In-for-Ti substitution in amorphous TiB2 (site average) was studied in r2SCAN (remark: not checked against measurements; a learned potential made the glass; some hops differ from the host atom's; sites were chosen for an easy hop of the host's atom), where its impurity–vacancy binding energy with a neighboring V_Ti (positive values mean attraction) equals 0.42 eV and its Q − Q_self for the vacancy hop, with Ti as the self-diffusing atom (barrier difference less binding) equals -1.38 eV.

A ruthenium-on-aluminum substitution (Ru_Al) in zinc-blende AlP (defect charge +1, concentration 1e20 cm⁻³, carrier-phonon scattering not included) was studied in r2SCAN + T-matrix and Boltzmann transport (remark: this method missed its lab check on dopants that give free carriers; the defect's scattering is probably a little low), where its mode-averaged phonon-defect scattering rate at ν = 1 THz equals 0.27 ns⁻¹, its mode-averaged phonon-defect scattering rate at ν = 1.5 THz equals 1.7 ns⁻¹, its mode-averaged phonon-defect scattering rate at ν = 2 THz equals 8.0 ns⁻¹, its mode-averaged phonon-defect scattering rate at ν = 3 THz equals 140 ns⁻¹, its mode-averaged phonon-defect scattering rate at ν = 4 THz equals 87 ns⁻¹ and its mode-averaged phonon-defect scattering rate at ν = 6 THz equals 64 ns⁻¹.

Within binary-encounter-Bethe (BEB) theory on G0W0 levels//ωB97X-D3(BJ), gaseous SiF2(NHtBu) (name: (tert-butylamido)difluorosilicon) (remark: this method missed its lab check) is found to have a maximum total electron-impact ionization cross section of 18.3 Å².

A tungsten-on-hafnium substitution paired with a hafnium monovacancy (W_Hf–V_Hf) in monoclinic HfO2 (P21/c) (total magnetic moment 1 μB for q = +1 and 0 μB for q = 0, metastable configuration at q = 0) was studied in DD-r2SCAN (remark: one charge is never the lowest (negative U); the host also self-traps holes; from an extrapolated curve; such barriers missed their lab check, and real ones can be far lower), where its hole capture barrier Eb (classical, CCD, initial charge state q = 0) equals 0.07 eV.

the aqueous conversion of [Bi(SO4)(OH)(H2O)5] (distorted pentagonal bipyramidal, singlet, ligand bound by 1 sulfuryl O) to [Bi(SO4)(OH)(H2O)3] (octahedral, singlet, ligand bound by 2 sulfuryl O) (balanced by liquid water; ligand, in any protonation state: sulfate) was studied in ωB97M-V/SMD//B3LYP-D4 with no outer waters (remark: not checked against measurements), where its standard Gibbs energy difference (products − reactants) at 25 °C equals -9.0 kJ mol⁻¹.

the reaction Ru(dmbd)(CO)3* → Ru(CH3C(CH)C(CH2)CH3)(CO)3* + H* on Ru(0001) precovered with 3.8 CO per nm² (1.59 nm² cell, dmbd: 2,3-dimethylbutadiene) was studied in r2SCAN+rVV10//rev-vdW-DF2 (remark: the same calculation in rev-vdW-DF2 missed its lab check on clean surfaces' barriers), where its ETS relative to the gas-phase reactant equals -4.19 eV.

Within rev-vdW-DF2, an ordered monolayer of the amine C10H6F17N (R-NH2 → RNH2*, R = 1H,1H,2H,2H-perfluorodecyl) on clean Rh(111) (Γ = 3.22 molecules nm⁻², 2/cell) (remark: this kind of calculation missed its lab check; such changes were mostly too negative) is found to have a coating-induced work function change of -1.07 eV.

Within harmonic transition-state theory on optB88-vdW//rev-vdW-DF2, the decomposition of *Ir(CH2CHCH2)3 to *Ir(CH2CHCH2)2 and *CH2CHCH2 on NH-modified Ir(111) (NH coverage 3.7 nm⁻²) (slab area 1.61 × 10⁻¹⁴ cm² per cell) (remark: the same calculation in rev-vdW-DF2 missed its lab check on clean surfaces' barriers; the layer rearranges into a lower form than its reference; counts from the reactant's rearranged layer; the top may be too high, as its layer is in a higher form than the reactant's; the search may have missed a lower arrangement of the layer; DFT didn't follow the whole path; the saddle is mainly another motion than the bond's breaking; may be too fast, as any rise to the separated fragments isn't counted) is found to have a log10 k_fwd (s⁻¹) at 200 °C of 4.8, a log10 k_fwd (s⁻¹) at 300 °C of 6.3 and a log10 k_fwd (s⁻¹) at 400 °C of 7.4.